{"formula": "SiO2(101) (α-cristobalite, 4.9 single silanols/nm²)", "case": "reaction O-BMe2* + NH3 → O-BMe(NH2)* + CH4 (co-reactant's ligand exchange; following O-H* + BMe3 → O-BMe2* + CH4; the grafted B is bonded to one O of the surface), calculated in a cell of 1.63 square nanometers", "xc": "HSE06-D3(BJ)//r2SCAN+rVV10 with a ωB97M-V cluster correction", "remark": "not checked against measurements", "ΔE_ads of the pre-reaction complex (negative when bound) [eV]": -0.98, "energy of the separated products relative to the separated reactants [eV]": -1.28, "reaction energy from isolated reactants to adsorbed products (before desorption) [eV]": -1.46, "ΔE for desorption of the volatile product [eV]": 0.19}